First-principles data

r²SCAN gives LiAgGa2Te4 in I-4 (uniaxial strain ε = +1.2% along [110]) a wavenumber of the lowest-lying optical phonon at the Brillouin zone centre (negative if imaginary) of 38.80 cm-1.

GGA-PBEsol predicts that LiBa4CuC2O10 in I-42m has an atomic volume of 13.7 A^3/atom.

r²SCAN predicts that ScPdCu in Cmcm has a formation energy per atom of -0.60 eV atom⁻¹.

r²SCAN predicts that ThCr2Si2-type SrCo2Si2 (-0.5% (001) biaxial strain) (remark: without LO-TO splitting) has a top zone-centre optical mode of 407 cm-1.

GGA-PBEsol gives Ti2WAl3 in P-3m1 a ρ(300 K) of 26.9 uOhm cm.

GGA-PBEsol gives AuAgSe4 in P2/c a bulk modulus B_0 of 42 GPa.

HSE predicts that VPb2I6 in C2/m has a calculated E_gap of 2.80 eV.

HSEsol gives In3AsS2Se4 in Cm a calculated E_gap of 1.07 eV.

r2SCANh gives Li2CdSiTe4 in I-42m an atomic volume of 30.4 A^3/atom.

HSE03 predicts that MoNiGa in P-62m (on the lattice of TaNiGa) has a calculated E_gap of 0.00 eV.

AM05 gives YAuInAl4 in P4/mmm (using the YRhInAl4 cell parameters) a density of states N(E) averaged over approximately E_F ± 0.2 eV of 0.314 states/eV per atom.

HSE12s predicts that ScMnNiRh in Pmmm has a total magnetic moment per atom of 1.27 Bohr magnetons per atom.

AM05 gives La2ScSnN in P4/mmm (remark: doubtful: the average over energy may be far from the value at the Fermi level itself, and can even change the other way) a density of states N(E) averaged over approximately E_F ± 0.2 eV of 0.891 states/eV per atom.

GGA-PBEsol predicts that ZrSnSe2Te2 in C2/m has a Zr-site bond length averaged over the 6 nearest neighbours of 2.768 angstrom.

GGA-PBEsol predicts that Fe7Ni in Im-3m (remark: without LO-TO splitting) has a top zone-centre optical mode of 327 cm-1.

DFT-LDA predicts that LiFeF6 in R-3 has a wavenumber of the lowest-lying optical phonon at the Brillouin zone centre (negative if imaginary) of 136.1 cm-1.

r²SCAN gives La2PtGe3 in Imm2 (using the La2PtSi3 cell parameters) (remark: without LO-TO splitting) a top zone-centre optical mode of 273 cm-1.

r²SCAN gives CaLuZn in I4mm (on the lattice of CaLaZn) a ρλ figure of merit for basal-plane transport of 19.71 10⁻¹⁶ Ω m² and a ρ_0λ along c of 16.14 10⁻¹⁶ Ω m².

GGA-PBEsol predicts that HfZr2VN4 in Pmmm (using the HfZr2NbN4 cell parameters) has a calculated E_gap of 0.00 eV.

r2SCAN-L predicts that GaBNP in P3m1 (at 4 GPa) has a calculated E_gap of 0.74 eV.

GGA-PBEsol gives PtCd2In in P4/mmm a ⟨ρλ⟩ (orientational average) of 10.21 10⁻¹⁶ Ω m², a ρλ figure of merit for basal-plane transport of 10.15 10⁻¹⁶ Ω m², a ρ_0λ along c of 10.33 10⁻¹⁶ Ω m², a VRH Poisson's ratio of 0.409, a polycrystalline longitudinal sound velocity of 3.389 km s⁻¹ and a S-wave velocity of the polycrystalline material of 1.332 km s⁻¹.

GGA-PBEsol predicts that Ti3NbAl4 in C2 has an isotropic shear modulus μ (Hill approximation) of 70.58 GPa, a Young's modulus E in the Hill approximation of 178.3 GPa, a VRH Poisson's ratio of 0.263, a polycrystalline longitudinal sound velocity of 7.026 km s⁻¹, a S-wave velocity of the polycrystalline material of 3.985 km s⁻¹ and a Debye temperature from elastic constants of 522.6 K.

r2SCAN+SOC gives PtAu4 in I4/m an atomic volume of 16.9 A^3/atom.

vdW-DF3-opt2 gives SbBiTeSe2 in Cm (remark: doubtful) an electron effective mass m* of 0.15 m_0.